With DFT (PBEsol), we obtain for Co4NiPd in P3m1, trigonal a density of electronic states g(E) within roughly 0.2 eV on either side of the Fermi level of 0.884 states/eV per atom, a spin polarization near the Fermi level of -62.02 % and a largest local magnetic moment (spin contribution) of 1.719 μ_B.
With evGW0@PBEsol, we obtain for monoclinic AlNbO4 in C2/m, monoclinic (uniaxial strain ε = +0.75% along [010]) a calculated Eg^dir of 6.439 eV.